Simulation summary

LiCo2GaO4 (space group C2/m), at 16 GPa by DFT (PBE) -> electronic DOS in a window of about ±0.2 eV centered on the Fermi energy 0.839 states/eV per atom